Computed values

RhAlCu6 (No. 123) / PET-OMat-S (machine-learned potential) / formation energy per atom -0.1 eV atom⁻¹
MgYNO (No. 123) / SCAN / formation energy per atom -2.4 eV atom⁻¹
ordered Mg0.5Zn0.5Se (No. 122) / r2SCAN / formation energy per atom -1.1 eV atom⁻¹
Mo6As5P (P-62m) / SCAN / formation energy per atom -0.3 eV atom⁻¹
AgPdAl2 (No. 225) / RPA@r²SCAN / formation energy per atom -0.4 eV atom⁻¹
Tl3CO3F (P63/m) / SevenNet-0 (machine-learned potential) / formation energy per atom -1.3 eV atom⁻¹
La3BiO3 (C2/m) / SevenNet-l3i5+D3(BJ) (machine-learned potential) / formation energy per atom -2.9 eV atom⁻¹
NaSr2InI6 (R3) / PBEsol+D3 (remark: doubtful: it includes the strain energy of another functional's geometry) / formation energy per atom -1.6 eV atom⁻¹
ZrPtIn (No. 216) / MS2 / formation energy per atom -0.8 eV atom⁻¹
tricesium arsenide (No. 225) / PET-OMAD-S (machine-learned potential) / formation energy per atom -0.3 eV atom⁻¹
Al4P2AsSb (No. 25) / PBEsol+D3(BJ)-ATM+SOC / formation energy per atom -0.3 eV atom⁻¹
ScZrAl (No. 129) / SevenNet-l3i5 (machine-learned potential) / formation energy per atom -0.3 eV atom⁻¹
Mg3GeN3 (No. 148) / PET-MAD-S 1.6 (machine-learned potential) / formation energy per atom -0.7 eV atom⁻¹
Ba2SrCaC4O12 (No. 6) / PBEsol+D3(BJ) (remark: doubtful: it includes the strain energy of another functional's geometry) / formation energy per atom -2.5 eV atom⁻¹
TaIrPdNi (No. 119) / r2SCAN / formation energy per atom -0.4 eV atom⁻¹
RePt8 (No. 139) / rev-vdW-DF2 / formation energy per atom -0.1 eV atom⁻¹